gallium(II) sulfide (0001)/GST124(0001) | r²SCAN+rVV10 with HSE06 band edges | valence offset (film less substrate) -1.49 eV | conduction offset (film less substrate) 0.560 eV
calcium tungstate (001)/CuBS2(101) | r²SCAN+rVV10 with HSE06 band edges | valence offset (film less substrate) -3.36 eV | conduction offset (film less substrate) -0.515 eV